DFT results

| Crystal | Space group | Functional | Cell volume per atom [Å3/atom] |
|---|---|---|---|
| RbScGeBr6 | P312 | r²SCAN+D3(BJ) | 35 |